Computed values

Task: estimate the HSE result for P$_{\mathrm{i}}$ diffusion in orthorhombic HfO$_2$ (Pca2$_1$) (polar orthorhombic, q = +5).
Answer: migration energy barrier along the [0 0 1] direction 1.65 eV

Q: What does HSE give for CuAu-ordered CuAlS$_2$ (001) (terminated by half a plane of Cu, with S beneath, from the bulk band edges)?
A: The electron affinity is 2.66 eV.

Q: What does r²SCAN give for F on O's site next to interstitial H in alpha-quartz SiO2 (P3221)?
A: The metastable transition level ε(+/2+) measured from the VBM is 3.50 eV, the metastable transition level ε(0/+) measured from the VBM is 0.63 eV and the metastable transition level ε(2-/-) measured from the VBM is 5.50 eV.

Q: What does r²SCAN give for monoclinic Ni$_4$Au$_2$Si$_7$ (010) (C2/m) (Ni$_4$Au$_2$Si$_7$-terminated, with Ni$_4$Au$_2$Si$_7$ beneath)?
A: The surface energy per unit area is 1.47 J/m².

Q: What does r²SCAN give for tetragonal Hf$_2$Ag (101) (I4/mmm) (terminated by half a plane of Ag, with Hf beneath)?
A: The azimuthally averaged tensile surface stress is 2.3 N/m.

Task: estimate the HSE result for the (100) surface of NaVSi2O6 (C2/c) (ending in half a plane of NaV over O, from the bulk band edges).
Answer: ionisation energy 4.39 eV

Q: What does r²SCAN+rVV10 with HSE06 band edges give for a Sb-for-Sn substitution (Sb$_{\mathrm{Sn}}$) in tetragonal Ag$_2$ZnSnTe$_4$ (I-4)?
A: The photoluminescence linewidth at 300 K for recombination of a conduction-band electron with the defect in charge state +1 is 0.20 eV.

Task: estimate the HSE result for trigonal MoSeS (0001) (P-3m1) (Se-terminated, with Mo beneath, from the bulk band edges).
Answer: electron affinity 3.69 eV

Q: What does r²SCAN with HSE06 band edges give for the Cu self-interstitial (Cu$_{\mathrm{i}}$) in delafossite CuInO$_2$ (R-3m) (in the growth limit that most favours this defect)?
A: The midgap formation energy is 1.51 eV.

Task: estimate the r²SCAN result for tetragonal Pt$_2$CuAl (111) (P4/mmm) (Pt$_2$CuAl-terminated, with Pt$_2$CuAl beneath).
Answer: surface energy per unit area 1.71 J/m²

Q: What does r²SCAN give for orthorhombic Li$_2$In (010) (Cmcm) (Li-terminated, with Li beneath and, on the other side, LiIn-terminated, with LiIn beneath)?
A: The averaged surface energy E$_{surf}$ is 0.77 J/m² and the mean direction-averaged surface stress (tensile positive) is 0.4 N/m.

Q: What does r²SCAN give for the (001) surface of Zr2Pd3Cu (P4mm) (ending in Pd over Zr)?
A: The averaged surface energy E$_{surf}$ is 1.81 J/m² and the mean direction-averaged surface stress (tensile positive) is 1.9 N/m.

Q: What does r²SCAN+rVV10 give for orthorhombic K$_2$AgBi (110) (Cmcm) (K-terminated, with Bi beneath)?
A: The depth of empty surface states below the conduction band minimum is 0.17 eV and the azimuthally averaged tensile surface stress is 0.4 N/m.

Task: estimate the HSE result for the Ga-Ga pair (Ga$_{\mathrm{Sn}}$–Ga$_{\mathrm{Sn}}$) in romarchite (SnO) (remark: shallow levels aren't counted).
Answer: most positive stable charge state 2 e and lowest stable charge state -2 e

Q: What does r²SCAN give for Ta4N5 (I4/m)?
A: The theoretical band gap E$_g$ is 0.00 eV.

Q: What does r²SCAN with HSE06 band edges give for an Al-for-Ge substitution (Al$_{\mathrm{Ge}}$) in monoclinic Mg$_2$Ge$_3$O$_8$ (C2/m) (2a site at (0, 0, 0)) (remark: further charges may be stable)?
A: The transition level ε(-/0) measured from the VBM is 1.53 eV and the transition level ε(-/0) measured down from the CBM is 3.78 eV.

Task: estimate the r²SCAN+U result for triclinic MgV$_4$O$_{10}$·4H$_2$O (010) (P-1) (O-terminated, with O and H beneath).
Answer: local magnetic moment of the topmost V atoms 0.65 μ_B

Task: estimate the r²SCAN with HSE06 band edges result for P on Si's site in δ′-SrSiO3 (P21/c) (site 4e at 0.45 0.65 0.12, in the growth that favours it most).
Answer: defect formation energy ΔH$_D$,q (q = +1, E$_F$ = E$_V$) -2.86 eV, defect formation energy ΔH$_D$,q (q = 0, E$_F$ = E$_V$) 2.79 eV and defect formation energy ΔH$_D$,q (q = -1, E$_F$ = E$_V$) 6.67 eV

Q: What does r²SCAN give for orthorhombic K$_3$LiSi$_4$ (010) (Pnma) (terminated by half a plane of Li, with K beneath, from the bulk band edges)?
A: The ionisation energy is 2.91 eV.

Q: What does HSE give for the Ca self-interstitial (Ca$_{\mathrm{i}}$) in parawollastonite (CaSiO$_3$) (P2$_1$/c) (remark: further charges may be stable)?
A: The transition level ε(+/2+) measured from the VBM is 5.90 eV, the transition level ε(+/2+) measured down from the CBM is 0.81 eV, the transition level ε(0/+) measured from the VBM is 6.12 eV and the transition level ε(0/+) measured down from the CBM is 0.58 eV.

Task: estimate the HSE result for the B-vacancy pair (B$_{\mathrm{Ga}}$–V$_{\mathrm{Ga}}$) in wurtzite GaN (remark: B_Ga–v_Ga(+2) can rearrange into a lower defect; the host may rearrange around B_Ga–v_Ga(+2); B_Ga–v_Ga can rearrange into a lower defect).
Answer: E$_b$ (positive if bound) for E$_F$ at the VBM 0.71 eV

Q: What does r²SCAN give for a (011) slab of triclinic SrCuO$_2$(O$_2$) (P-1) (O-terminated, with SrO beneath, from the bulk band edges)?
A: The electron affinity is 4.47 eV.

Task: estimate the r²SCAN result for the (010) surface of Sc2Se3 (Fddd) (ending in Sc2Se3 over Sc2Se3).
Answer: surface energy per unit area 0.48 J/m²

Q: What does r²SCAN give for hexagonal K$_4$P$_2$O$_7$ (10-10) (P6$_3$/mmc) (terminated by 2 K (out of K$_2$P$_2$O), with 2 O, P$_2$O (out of K$_2$P$_2$O) and 4 O beneath, from the bulk band edges)?
A: The electron affinity is 0.61 eV.

Q: What does r²SCAN+rVV10 give for orthorhombic Ba$_3$InP$_3$ (001) (Pnma) (terminated by half a plane of Ba, with Ba, P, P, P, Ba, In, In, Ba, P, P, P, Ba, 2 Ba and Ba beneath)?
A: The outward displacement of the outermost Ba atoms relative to the slab centre is -0.18 Å.

Task: estimate the r²SCAN+rVV10 result for monoclinic La$_2$NI$_2$Br (C2/m).
Answer: average volume per atom 31.4 Å3/atom

Task: estimate the r²SCAN with HSE06 band edges result for antisite As on the S sublattice (As$_{\mathrm{S}}$) in orthorhombic Al$_5$As$_3$S$_3$ (Pmm2) (2h site at (0.5, 0.34, 0.27)).
Answer: zero-phonon line for electron capture in charge state 0 1.45 eV, relaxation energy for electron capture in charge state 0 0.52 eV, ⟨ħω⟩ (e⁻ capture, initial q = 0) 30 meV, lower bound on the HR factor for electron capture at charge 0 17.3, classical nonradiative multiphonon (NMP) barrier for electron capture in charge state 0 0.41 eV and free-to-bound emission peak (radiative electron capture, initial q = 0) 0.93 eV

Task: estimate the r²SCAN result for a neutral Se vacancy (V$_{\mathrm{Se}}$) in tetragonal Be$_2$SeS (I-42d) (Se-rich).
Answer: defect formation enthalpy ΔH$_f$ 5.07 eV

Q: What does HSE give for an O vacancy (V$_{\mathrm{O}}$) in monoclinic BaMoO$_4$ (P2$_1$/m) (2e Wyckoff site, (x, y, z) = (0.8, 0.25, 0.79)) (remark: further charges may be stable)?
A: The transition level ε(+/2+) measured from the VBM is 3.53 eV, the transition level ε(+/2+) measured down from the CBM is 2.07 eV, the transition level ε(0/+) measured from the VBM is 4.58 eV and the transition level ε(0/+) measured down from the CBM is 1.02 eV.

Q: What does r²SCAN+rVV10 with HSE06 band edges give for a S vacancy (V$_{\mathrm{S}}$) in rhombohedral Zn$_2$In$_2$S$_5$ (R3m) (3a site at (0, 0, 0.95)) (remark: further charges may be stable; The perfect crystal gains by a distortion that a defect or a carrier set off in another calculation, so it is probably unstable at 0 K, and these numbers are for the undistorted form)?
A: The transition level ε(0/2+) measured from the VBM is 0.24 eV and the transition level ε(0/2+) measured down from the CBM is 0.62 eV.

Task: estimate the r²SCAN result for tetragonal Ni$_2$CuZn$_3$ (101) (P4/mmm) (NiZn-terminated, with CuZn beneath).
Answer: work function φ 4.10 eV

Task: estimate the r²SCAN result for monoclinic Nd$_2$GeO$_5$ (P2$_1$/c).
Answer: average volume per atom 14.5 Å3/atom